Task: estimate the r2SCAN result for a (110) slab of Na₃CuMgMo₃O₁₂ (Ia3̄).
Answer: surface energy 0.56 J/m2

Q: What does r2SCAN give for a (001) slab of Mg₄Rh₅Hg₂ (I4/mmm)?
A: The surface energy is 0.38 J/m2.

Q: What does r2SCAN give for the (10-11) surface of Zr5AgGa3 (P63/mcm)?
A: The surface energy is 1.69 J/m2.

Task: estimate the r²SCAN+rVV10 result for a (331) slab of TaIrSn (F4̄3m) (remark: may be polar).
Answer: surface energy 2.64 J/m2